- calcium zinc tungsten oxide CaZn2WO6 in R3: vdW-DF2 formation energy -2.40 eV per atom